Simulation summary

orthorhombic Ga2InAuLa (Imm2) by PBEsol+D3 → mean atomic volume 21.1 Å³/atom
rhombohedral NiLa2Si (R3m) by AM05 → mean atomic volume 21.5 Å³/atom
monoclinic Y3LaO6 (Cm) by MACE-MPA-0+D3(BJ) (machine-learned potential) → mean atomic volume 14.3 Å³/atom
WPd3 (I4/mmm), at 5 GPa by PET-OMat-S (machine-learned potential) → mean atomic volume 14.8 Å³/atom
orthorhombic Zn3BeSe2Te2 (Pmm2), at p = 4.5 GPa by PET-MAD-S 1.6 (machine-learned potential) → mean atomic volume 22.4 Å³/atom
monoclinic Zn3CdSe3Te (Cm), +3% [001] uniaxial strain by DFT-HSE06 → mean atomic volume 26.3 Å³/atom
tetragonal PtAgMg2Sb2 (P-4m2) by r2SCAN-L → mean atomic volume 22.1 Å³/atom
cubic In2Pd (Fm-3m) by HISS → mean atomic volume 21.6 Å³/atom